| Compound | Symmetry | Case | Theory | Result |
|---|---|---|---|---|
| monoclinic HfSe6TiZr | Cm | in the unit cell of HfZrTiS6 | LDA | D(E) averaged from about 0.2 eV below to about 0.2 eV above E_F 0.201 states/eV per atom |
| MgHg2Te3 | P-3m1 | - | LAK | D(E) averaged from about 0.2 eV below to about 0.2 eV above E_F 0.525 states/eV per atom |
| ReNiSn | F-43m | - | LDA | D(E) averaged from about 0.2 eV below to about 0.2 eV above E_F 1.859 states/eV per atom; average electron speed at the Fermi level 1.345 10⁵ m/s; near-E_F spin polarization -37.80 %; max. atomic spin moment m_s 0.746 μB |
| body-centered cubic palladium | - | - | LDA | D(E) averaged from about 0.2 eV below to about 0.2 eV above E_F 1.194 states/eV per atom; average electron speed at the Fermi level 5.100 10⁵ m/s |